Task: estimate the r2SCAN on rescaled PBEsol geometries result for an unsupported Ø 0.73 nm nanowire with [100] axial orientation, made of Ni in Fm-3m, #225 (temperature 300 K, axial current flow, 14 atoms in the 1D unit cell) (remark: not checked against measurements; a lower magnetic state may have been missed).
Answer: G<sub>ball</sub> 6.66 G₀, ballistic Landauer conductance per cross-sectional area G/A 1.22 ×10¹⁵ S/m², specific ballistic conductance (G/A) divided by its bulk value 0.724, conductivity relative to bulk at the same constant relaxation time 0.760 and relative contribution of the majority spin channel to the total ballistic conductance 44 %

Q: What does PBEsol on rescaled r2SCAN geometries give for an unsupported Ø 0.66 nm nanowire with [2-1-10] axial orientation, made of Ni<sub>2</sub>Al<sub>3</sub> in P-3m1, #164 (10 atoms/cell, cell formula Al<sub>6</sub>Ni<sub>4</sub>, 300 K, I ∥ wire axis) (remark: not checked against measurements)?
A: The ballistic conductance G<sub>b</sub> with E<sub>F</sub> shifted by -0.2 eV is 4.59 G₀, the ballistic conductance G<sub>b</sub> with E<sub>F</sub> shifted by -0.1 eV is 4.98 G₀, the ballistic conductance G<sub>b</sub> with E<sub>F</sub> shifted by +0.1 eV is 3.87 G₀ and the ballistic conductance G<sub>b</sub> with E<sub>F</sub> shifted by +0.2 eV is 1.71 G₀.

Task: estimate the r²SCAN result for a free-standing 1.3 nm diameter [001] nanowire of HfSi2 in Cmcm (30 atoms per repeat, as Hf10Si20, 300 K, current along the wire) (remark: not checked against measurements).
Answer: ballistic conductance G<sub>b</sub> with E<sub>F</sub> shifted by -0.2 eV 4.95 G₀, ballistic conductance G<sub>b</sub> with E<sub>F</sub> shifted by -0.1 eV 4.29 G₀, ballistic conductance G<sub>b</sub> with E<sub>F</sub> shifted by +0.1 eV 5.94 G₀ and ballistic conductance G<sub>b</sub> with E<sub>F</sub> shifted by +0.2 eV 8.03 G₀

Task: estimate the r²SCAN result for an unsupported Ø 0.45 nm nanowire with [110] axial orientation, made of ScAl in Pm-3m, #221 (4 atoms/cell, cell formula Al<sub>2</sub>Sc<sub>2</sub>, 300 K, I ∥ wire axis) (remark: not checked against measurements; magnetic here, unlike the bulk, perhaps spuriously; functionals differ widely on its moments; gapped, so only thermal carriers conduct and the value is very unsure).
Answer: G<sub>ball</sub> 0.0001 G₀, ballistic Landauer conductance per cross-sectional area G/A 0.0001 ×10¹⁵ S/m², specific ballistic conductance (G/A) divided by its bulk value 0.0002 and conductivity relative to bulk at the same constant relaxation time 0.000

Task: estimate the RPBE on rescaled r2SCAN geometries result for an unsupported Ø 1.05 nm nanowire with [10-10] axial orientation, made of Re in P6<sub>3</sub>/mmc, #194 (temperature 300 K, axial current flow, 28 atoms in the 1D unit cell) (remark: not checked against measurements; functionals differ widely on its moments).
Answer: G<sub>ball</sub> 7.97 G₀, ballistic Landauer conductance per cross-sectional area G/A 0.704 ×10¹⁵ S/m², specific ballistic conductance (G/A) divided by its bulk value 0.639 and conductivity relative to bulk at the same constant relaxation time 0.251

Q: What does PBEsol + non-self-consistent spin-orbit coupling on rescaled r2SCAN geometries give for an unsupported Ø 0.98 nm nanowire with [0001] axial orientation, made of Al<sub>3</sub>Ir in P6<sub>3</sub>/mmc, #194 (38 atoms/cell, cell formula Al<sub>28</sub>Ir<sub>10</sub>, 300 K, I ∥ wire axis) (remark: not checked against measurements; partly reconstructed from the ideal cut; run without spin, though it may be magnetic)?
A: The ballistic conductance G<sub>b</sub> with E<sub>F</sub> shifted by -0.2 eV is 3.37 G₀, the ballistic conductance G<sub>b</sub> with E<sub>F</sub> shifted by -0.1 eV is 4.38 G₀, the ballistic conductance G<sub>b</sub> with E<sub>F</sub> shifted by +0.1 eV is 3.80 G₀ and the ballistic conductance G<sub>b</sub> with E<sub>F</sub> shifted by +0.2 eV is 4.26 G₀.

Task: estimate the PBEsol + non-self-consistent spin-orbit coupling on rescaled r2SCAN geometries result for an unsupported Ø 1.07 nm nanowire with [110] axial orientation, made of AuAl<sub>2</sub> in Fm-3m, #225 (21 atoms/cell, cell formula Al<sub>14</sub>Au<sub>7</sub>, 300 K, I ∥ wire axis) (remark: not checked against measurements; partly reconstructed from the ideal cut).
Answer: ballistic conductance G<sub>b</sub> with E<sub>F</sub> shifted by -0.2 eV 6.15 G₀, ballistic conductance G<sub>b</sub> with E<sub>F</sub> shifted by -0.1 eV 5.73 G₀, ballistic conductance G<sub>b</sub> with E<sub>F</sub> shifted by +0.1 eV 6.07 G₀ and ballistic conductance G<sub>b</sub> with E<sub>F</sub> shifted by +0.2 eV 6.32 G₀

Q: What does PBEsol on rescaled r2SCAN geometries give for an unsupported Ø 0.87 nm nanowire with [010] axial orientation, made of PdSi in Pnma, #62 (14 atoms/cell, cell formula Pd<sub>7</sub>Si<sub>7</sub>, 300 K, I ∥ wire axis) (remark: not checked against measurements)?
A: The G<sub>ball</sub> is 3.98 G₀, the ballistic Landauer conductance per cross-sectional area G/A is 0.519 ×10¹⁵ S/m², the specific ballistic conductance (G/A) divided by its bulk value is 1.04 and the conductivity relative to bulk at the same constant relaxation time is 0.576.